Computed values

Within rev-vdW-DF2, *SiBr3N(CH3)2 → *SiBr2N(CH3)2 + *Br on TaSi2(10-12) (Si-terminated) (remark: not checked against measurements) is found to have a ΔE of reaction with adsorbates at infinite separation of -1.61 eV.
Within r2SCAN, Si3Ge (P-4m2) with Ga on 4.17% of the Si sites (1.5×10²¹ cm⁻³) (ordered alloy, periodic array of neutral dopants, site beside 2 Si and 2 Ge, at the undoped r2SCAN lattice, site symmetry mm2, no spin-orbit coupling) (remark: the same calculation in HSE06 missed its lab check; another form is close in energy, and other methods may prefer it) is found to have a theoretical energy gap change of the dopant-free host with an equal number of holes in a homogeneous neutralizing background of 0.032 eV, an optical effective mass m*_opt of the dopant-free host with as many holes and a uniform neutralizing background of 0.376 mₑ and a ħω_p (unscreened, undoped host with jellium background, equal hole density) of 2.35 eV.
Substitutional Rh on the Ga site in alpha-GaN (charge +2, no free-carrier scattering, 1e20 defects/cm³) was studied in PBEsol (partly with r2SCAN force constants) + T-matrix and Boltzmann transport (remark: the same calculation in r2SCAN missed its lab check on dopants that give free carriers; from a small supercell, whose images affect the defect strongly), where its mean phonon-defect scattering rate at 1 THz (mass perturbation only) equals 0.012 ns⁻¹, its mean phonon-defect scattering rate at 1.5 THz (mass perturbation only) equals 0.064 ns⁻¹, its mean phonon-defect scattering rate at 2 THz (mass perturbation only) equals 0.23 ns⁻¹, its mean phonon-defect scattering rate at 3 THz (mass perturbation only) equals 2.0 ns⁻¹, its mean phonon-defect scattering rate at 4 THz (mass perturbation only) equals 17 ns⁻¹ and its mean phonon-defect scattering rate at 6 THz (mass perturbation only) equals 13 ns⁻¹.
Within B2GP-PLYP-D3(BJ)//ωB97X-D3(BJ), the gas-phase dissociative electron attachment e⁻ + GaMe2(tBu) → GaMe(tBu) + CH3⁻ (remark: not checked against measurements) is found to have a thermochemical onset at 0 K of 3.17 eV.
*CoCl2 + *B → *CoCl + *BCl on Co(0001) was studied in optB88-vdW//rev-vdW-DF2 (remark: this method puts whole depositions too far uphill), where its ΔE of reaction with adsorbates at infinite separation equals -0.21 eV.
interstitial H in amorphous In-Ga oxide (In:Ga = 3:1) (mean over samples) was studied in HSE06 (relaxed in HSE06) + transition-state theory with r2SCAN prefactors (remark: a learned potential made the glass; the activation energy is too high, to judge by measurements), where its log10 D (cm²/s) at 100 °C, q = +1 equals -18.0, its log10 D (cm²/s) at 200 °C, q = +1 equals -14.5, its log10 D (cm²/s) at 300 °C, q = +1 equals -12.3 and its log10 D (cm²/s) at 400 °C, q = +1 equals -10.7.
Within ωB97M-V//ωB97X-D3(BJ), the fragmentation of gas-phase IrF3(NH2)⁺ to NH2⁺ and neutral IrF3 (remark: not checked against measurements; a ground state's spin is unsure; spin-contaminated) is found to have a D(0 K) of 3.80 eV.
A C atom (bonded to F and 2 C, and to Hf of the surface) of intact adsorbed hexafluorobutadiene on hydroxylated monoclinic HfO2(-111), with 2.3 terminal OH and 2.3 bridging OH per nm² (coverage 0.76 per nm²) was studied in r2SCAN ΔSCF on r2SCAN+rVV10 geometries (remark: its lab check passed, but had no case like this; a bond of the surface opens), where its EB(C 1s) (adsorbate-free surface E_vac = 0, calibrated to one experimental line) equals 290.86 eV.
The reaction O-Hf(C5H5)(NMe2)2* → O-HfH(C5H5)(NMe2)* + MeN=CH2 (β-hydride elimination; following O-H* + HfCp(NMe2)3 → O-Hf(C5H5)(NMe2)2* + HNMe2; the grafted Hf is bonded to one O of the surface) on α-cristobalite SiO2(101) with 4.9 single Si-OH groups per nm² (1.63 nm² cell) was studied in ωB97M-V//r2SCAN+rVV10 (remark: not checked against measurements; a lower path may exist), where its energy barrier equals 2.16 eV, its energy barrier of the reverse surface reaction, from adsorbed products equals 0.52 eV and its overall reaction barrier, maximum energy rise from any state to a subsequent state, including product desorption equals 2.29 eV.
the gas-phase reaction NiCl2(AsH3) → NiCl2 + AsH3 was studied in a collision-limit estimate on CCSD(T)//PBE0-D3(BJ) (remark: not checked against measurements; the program warned about an electronic state), where its log₁₀ of the upper-bound high-pressure-limit rate coefficient in s⁻¹ at 200 °C equals 7.2, its log₁₀ of the upper-bound high-pressure-limit rate coefficient in s⁻¹ at 300 °C equals 8.6 and its log₁₀ of the upper-bound high-pressure-limit rate coefficient in s⁻¹ at 400 °C equals 9.6.
Within r2SCAN+rVV10, an F atom (bonded to Ru of the surface; one of 2 alike) of reacted SF6 (split into F3S (with no bond to the surface) and 3 × F (on Ru)) on Ru(0001) with a quarter monolayer of atomic oxygen adsorbed at hcp hollows in a (2×2) arrangement (coverage 0.99 per nm²) (remark: other products may be lower) is found to have a length of the F-Ru bond to the substrate of 2.05 Å and a z coordinate relative to the highest non-hydrogen atom of the slab without adsorbate of 0.9 Å.
Within PBEsol, Al/Ta co-substituted anatase TiO2 with 4 Al and 4 Ta on the Ti sublattice per 8 f.u. (lowest arrangement found, stress-free, space group P2/c, the ideal anatase cell's axes a ≤ b, single domain at 0 K and fixed strain) (remark: the same calculation in r2SCAN+rVV10 missed its lab check) is found to have an εr along c between E = −1 and +1 MV/cm of 14.7, a change in c-axis polarization from 0 to 1 MV/cm of 1.21 μC/cm² and a Wst (1 MV/cm, E ∥ c) of 0.60 J/cm³.
Within transition-state theory with Eckart tunneling on ωB97M-V//ωB97X-D3(BJ), the reaction of RuOF4 with N2H4 to form RuO(NH2NH)F3 and HF in the gas phase (remark: this method missed its lab check on rates; in ωB97M-V at 300 °C it's limited by collisions, so only an upper bound; overstated, as the saddle lies below the reactants) is found to have a log10 of the high-pressure-limit rate constant (cm³ molecule⁻¹ s⁻¹) at 100 °C of -9.4, a log10 of the high-pressure-limit rate constant (cm³ molecule⁻¹ s⁻¹) at 200 °C of -9.3, a log10 of the high-pressure-limit rate constant (cm³ molecule⁻¹ s⁻¹) at 300 °C of -9.4 and a log10 of the high-pressure-limit rate constant (cm³ molecule⁻¹ s⁻¹) at 400 °C of -9.6.
the (21-33) twin boundary in hcp Re was studied in PBEsol (remark: not checked against measurements), where its work of separation into two free surfaces equals 6.23 J/m^2.
the reaction Mo(CH3C(CH2)(CH3)N)((CH3)3CN)(N(CH3)2)2* → Mo((CH3)3CN)(N(CH3)2)2* + CH3C(CH2)(CH3)N* on Si-terminated tetragonal MoSi2(112) was studied in optB88-vdW//rev-vdW-DF2 (remark: this method puts whole depositions too far uphill; the surface itself rearranges), where its ΔE of reaction with adsorbates at infinite separation equals -1.65 eV.
Within PBEsol, Si on Ca's site paired with one Ca vacancy in CaSi2 (space group R-3m) (remark: the same calculation in r2SCAN missed its lab check on diffusion in compounds) is found to have an effective energy of formation of the defect at 300 °C, stoichiometric crystal of 2.15 eV.
Within ωB97M-V//ωB97X-D3(BJ), the gas-phase dissociative ionization e⁻ + TaF2(OH) → TaF(OH) + F⁺ + 2 e⁻ (remark: not checked against measurements; a ground state's spin is unsure) is found to have a thermochemical onset at 0 K of 24.20 eV.
SiH3SiHSiH3(ads) → SiH3SiH(ads) + SiH3(ads) on mixed-terminated (Co/Si) CoSi2(110) was studied in optB88-vdW//rev-vdW-DF2 (remark: not checked against measurements; an adsorbate has partly split), where its ΔE of reaction with adsorbates at infinite separation equals -0.52 eV.
Within a collision-limit estimate on ωB97M(2)//PBE0-D3(BJ), the gas-phase reaction GaCl2(NHtBu) → GaCl2 + NHtBu (remark: not checked against measurements) is found to have a log₁₀ of the upper-bound high-pressure-limit rate coefficient in s⁻¹ at 200 °C of -19.0, a log₁₀ of the upper-bound high-pressure-limit rate coefficient in s⁻¹ at 300 °C of -12.3 and a log₁₀ of the upper-bound high-pressure-limit rate coefficient in s⁻¹ at 400 °C of -7.6.
single-layer α-In2Se3 (at -2% biaxial strain, relaxed from a polar start, fourfold metal below and sixfold above) was studied in r2SCAN (remark: not checked against measurements), where its valence band maximum with respect to the top-surface vacuum level equals -6.586 eV and its CB edge position vs. top vacuum level equals -5.334 eV.
Within one-shot HSE06 on r2SCAN+rVV10 orbitals and geometries, a free-standing (0001) film of 8 cation layers cut from α (corundum, R-3c) Al2O3 (indexed on a 4.8 × 4.8 × 13.0 Å cell, with 1 × (O replaced by 2 Cl) on each face per 20 Å² cell) (remark: not checked against measurements; the k-mesh can miss a band edge) is found to have an E_vac − E_VBM averaged over both surfaces of 9.52 eV, a mean electron affinity of the two faces of 2.73 eV and a theoretical E_gap (counting any surface states) of 6.78 eV.
Within rev-vdW-DF2, the Mo(CO)6 adsorption complex on clean Ir(111) (coverage 0.98 per nm², intact) (remark: at best metastable, as a reacted form is lower in r2SCAN+rVV10) is found to have a shortest interfacial C-Ir bond, adsorbate C to substrate Ir of 1.91 Å.
a two-atom system of uncharged Co and Tc in free space (lowest electronic state found, spin-unrestricted) was studied in scalar-relativistic r2SCAN, where its ⟨S²⟩ at 0.25 Å equals 2.00, its ⟨S²⟩ at 0.3 Å equals 0.00, its ⟨S²⟩ at 0.35 Å equals 2.01, its ⟨S²⟩ at 0.4 Å equals 2.01, its ⟨S²⟩ at 0.45 Å equals 2.02 and its ⟨S²⟩ at 0.5 Å equals 2.02.
interstitial O near the interface of amorphous HfO2 on amorphous In3GaZn2O8 (0.4 Å into the amorphous In3GaZn2O8 from interface 1, bonded to 1 Hf + 1 O + 2 Zn at charge 0, bonded to 2 In + 2 Zn at charge -2) was studied in TASK (remark: one site in one model; a metastable level in HSE06; the glass itself may hold the carrier; not converged with the cell's size; the same calculation in HSE06 missed its lab check), where its thermodynamic transition level ε(0/-1) relative to the valence band maximum of amorphous In3GaZn2O8 equals 0.78 eV and its thermodynamic transition level ε(-1/-2) relative to the valence band maximum of amorphous In3GaZn2O8 equals 0.13 eV.
Si on a lattice site in cubic W (space group Im-3m, cubic) was studied in PBEsol on r2SCAN geometries (remark: not checked against measurements), where its Si defect formation energy (reference: elemental bulk Si) equals 0.21 eV.
the reaction Mo(CH3C(CH2)(CH3)N)* → Mo* + CH3C(CH2)(CH3)N* on Mo(111) was studied in harmonic transition-state theory on optB88-vdW//rev-vdW-DF2 (remark: the same calculation in rev-vdW-DF2 missed its lab check on barriers), where its 200 °C forward rate constant, log10(k/s⁻¹) equals 5.3, its 300 °C forward rate constant, log10(k/s⁻¹) equals 6.7, its 400 °C forward rate constant, log10(k/s⁻¹) equals 7.6 and its log10 of the backward rate constant in site⁻¹ s⁻¹ at 300 °C and unit coverages equals 7.7.
Within r2SCAN + transition-state theory with r2SCAN vibrations, the Mo vacancy on Mo/Si-terminated A15 Mo3Si(100) (ideal cut, lowest-energy termination) (remark: this method missed its lab check on pure metals' adatoms) is found to have a log10 defect diff. coeff. (cm²/s) at 300 °C (slower of two orthogonal in-plane axes) of -27.7, a log10 of the surface mass-transfer diffusivity δD in cm³/s at 100 °C along the slower-diffusing of two orthogonal surface axes of a stoichiometric crystal of -60.2, a log10 of the surface mass-transfer diffusivity δD in cm³/s at 300 °C along the slower-diffusing of two orthogonal surface axes of a stoichiometric crystal of -42.1 and a log10 of the surface mass-transfer diffusivity δD in cm³/s at 400 °C along the slower-diffusing of two orthogonal surface axes of a stoichiometric crystal of -37.1.
a two-atom system of uncharged He and Sb in free space (lowest electronic state found, head-on collision, by centre-of-mass energy) was studied in scalar-relativistic PBE0 (remark: not checked against measurements), where its turning-point distance for a collision energy of 1 eV equals 2.118 Å, its turning-point distance for a collision energy of 3 eV equals 1.590 Å, its turning-point distance for a collision energy of 10 eV equals 1.207 Å, its turning-point distance for a collision energy of 30 eV equals 0.947 Å, its turning-point distance for a collision energy of 100 eV equals 0.681 Å and its turning-point distance for a collision energy of 300 eV equals 0.4609 Å.
Within r2SCAN, an In atom (bonded to 5 O; 2.99 Å from the defect) at interstitial H (charge -1; as a hydroxyl; nearest metals In at 2.3 Å, In at 2.6 Å, In at 2.7 Å, In at 2.8 Å and In at 3.0 Å) in non-crystalline In2O3 (remark: such values missed their lab check, which had only other elements; a learned potential made the glass; it may ionize in a larger cell; metals trap two of the electrons, and in HSE06 such forms are almost never as stable as charge +1; includes a lasting rearrangement of the glass) is found to have a C_Q (e²qQ/h) of ¹¹⁵In of 188 MHz and an electric field gradient asymmetry parameter of 0.87.
Within LAK + Boltzmann transport with a constant mean free path, BaRhGe3 (space group I4mm) (r2SCAN structure) (remark: the same calculation in r2SCAN missed its lab check; a component's sign depends on the scattering that is assumed) is found to have an ordinary Hall coefficient R0 at 295 K in a weak field parallel to a (negative for electron-like carriers) of -0.961 ×10⁻¹⁰ m³/C, a low-field ordinary RH (295 K, H ∥ c) of 2.50 ×10⁻¹⁰ m³/C and an orientationally averaged weak-field ordinary Hall coefficient at 295 K of 0.191 ×10⁻¹⁰ m³/C.
an isolated pair of neutral Se and Te atoms (lowest electronic state found, relative to the separate atoms) was studied in scalar-relativistic PBE0 (remark: not checked against measurements), where its E_int at R = 1.3 Å equals 59.10 eV, its E_int at R = 1.4 Å equals 38.69 eV, its E_int at R = 1.5 Å equals 24.55 eV, its E_int at R = 1.6 Å equals 14.77 eV, its E_int at R = 1.8 Å equals 3.538 eV and its E_int at R = 2 Å equals -1.338 eV.
The reaction H* + H* → H2(g) (recombinative desorption) at the two atoms of one dimer (Ge-H and Ge-H) on otherwise clean Si0.75Ge0.25(001)-(2×1) coherently strained to Si (−1.0% strain) (2.36 nm² cell) was studied in transition-state theory on RPBE//r2SCAN+rVV10 (remark: r2SCAN+rVV10 missed its lab check on barriers; a higher saddle may lie on the way; one random arrangement of the alloy; other bonds change too; the surface rearranged as it relaxed), where its log10 of the rate coefficient for crossing the barrier, in s⁻¹, at 400 °C equals 0.8, its log10 of the rate coefficient for crossing the barrier, in s⁻¹, at 600 °C equals 3.8, its log10 of the rate coefficient for crossing the barrier, in s⁻¹, at 800 °C equals 5.7 and its log10 of the rate coefficient for crossing the barrier, in s⁻¹, at 1000 °C equals 6.9.